Relaxed structures from a DFT study of these cases:
- solid Re(C9H18N)O3 (C9H18N has SMILES CC1(C)CCCC(C)(C)[N-]1); molecular crystal
- gaseous Re(C9H18N)O3 (C9H18N has SMILES CC1(C)CCCC(C)(C)[N-]1)

They can include metastable forms, forms that only their symmetry keeps from distorting, and reference structures, such as a clean host or a free molecule. Many lattices were held, and may come from another functional.

The crystal (Re(C9H18N)O3), relaxed in rev-vdW-DF2 with the lattice free:
{"group": "Pnma", "cell": {"a": 10.218, "b": 13.066, "c": 8.23}, "sites": [["C", "4c", 0.1718, 0.25, 0.8251], ["C", "8d", 0.1297, 0.1076, 0.5119], ["C", "8d", 0.1297, 0.5711, 0.0495], ["C", "8d", 0.2409, 0.6474, 0.0826], ["C", "8d", 0.2477, 0.1568, 0.7686], ["H", "4c", 0.0711, 0.25, 0.7754], ["H", "4c", 0.1624, 0.25, 0.9583], ["H", "8d", 0.036, 0.6014, 0.095], ["H", "8d", 0.0474, 0.1582, 0.5434], ["H", "8d", 0.1097, 0.0309, 0.5619], ["H", "8d", 0.1191, 0.5527, 0.9198], ["H", "8d", 0.1339, 0.1019, 0.3786], ["H", "8d", 0.1515, 0.0012, 0.1132], ["H", "8d", 0.1531, 0.66, 0.3223], ["H", "8d", 0.2035, 0.0848, 0.8115], ["N", "4c", 0.206, 0.75, 0.0048], ["O", "4c", 0.0363, 0.25, 0.1977], ["O", "8d", 0.1809, 0.641, 0.6831], ["Re", "4c", 0.1342, 0.75, 0.7889]]}

A free molecule (9 C, 18 H, 1 N, 3 O and 1 Re atoms), relaxed in rev-vdW-DF2:
32
pbc="F F F"
H 2.079 0.626 1.898
H 2.959 1.57 0.669
H 1.576 2.3 1.504
H 1.71 2.322 -1.435
H 0.209 1.502 -1.927
H 0.181 2.704 -0.608
H -1.024 -1.926 1.887
H -2.115 -2.602 0.65
H -2.568 -1.108 1.488
H -2.602 -1.225 -1.451
H -1.506 0.092 -1.934
H -2.685 0.347 -0.619
H 1.679 -2.032 -2.03
H 0.584 -0.699 -2.409
H 2.697 0.123 -1.245
H 2.331 -0.96 0.11
H -0.636 -2.618 -1.258
H 0.491 -2.473 0.103
O -0.62 2.976 1.798
O -2.808 1.176 1.79
O -0.605 0.72 3.513
N -0.229 0.275 0.567
C 1.962 1.361 1.087
C 0.766 1.893 -1.064
C -1.719 -1.666 1.073
C -2 -0.383 -1.075
C 1.041 -1.258 -1.575
C 1.871 -0.349 -0.688
C -0.016 -1.901 -0.695
C 1.07 0.794 -0.033
C -0.985 -0.896 -0.041
Re -1.089 1.315 1.952

A free molecule (9 C, 18 H, 1 N, 3 O and 1 Re atoms), relaxed in rev-vdW-DF2:
32
pbc="F F F"
H -1.805 -2.575 -1.34
H -0.232 -3.088 -0.703
H -1.482 -2.444 0.407
H -0.351 -1.22 -2.963
H 0.55 0.201 -2.381
H 1.172 -1.442 -2.068
H -0.034 0.408 2.857
H 0.579 2.069 2.653
H 1.709 0.708 2.565
H 1.643 2.732 0.431
H 1.322 1.781 -1.039
H 2.496 1.192 0.169
H -2.485 2.024 -0.893
H -0.877 1.822 -1.597
H -2.294 -0.278 -1.873
H -2.503 -0.328 -0.113
H -0.756 2.771 0.766
H -1.648 1.352 1.345
O 0.949 -2.471 2.496
O 1.983 -2.933 -0.104
O 3.063 -0.868 1.507
N 0.337 -0.47 0.342
C -1.03 -2.344 -0.592
C 0.26 -0.83 -2.134
C 0.691 1.029 2.309
C 1.535 1.709 0.036
C -1.543 1.462 -0.793
C -1.806 -0.028 -0.916
C -0.933 1.699 0.577
C -0.54 -0.903 -0.823
C 0.413 0.981 0.795
Re 1.617 -1.72 1.076
